Computed values

At the r²SCAN+rVV10 level, a single Cl adatom on W(110) shows a nearest-neighbour distance to W at the saddle point for the most facile hop of 2.49 angstrom, a saddle-point height over the outermost atom of the clean surface, lowest-energy hopping path of 2.11 angstrom, a net Bader charge at the saddle point of the lowest-energy hopping path of -0.61 e and an adatom local spin magnetic moment, magnitude, by Hirshfeld analysis at the saddle of the minimum-barrier hop of 0.00 μB.
According to rev-vdW-DF2, one Si atom adsorbed on bare β-Mo2N-type tetragonal W2N(001) (remark: the surface is metastable, as it has a lower form) has a shortest adatom–W bond length at the global-minimum site of 2.55 angstrom, an adatom height at the lowest-energy site, relative to the outermost atom of the clean surface of 1.26 angstrom, a Bader charge at the preferred adsorption site of -0.31 e and a magnitude of the adatom's Hirshfeld magnetic moment (spin only) at the lowest-energy site of 0.00 μB.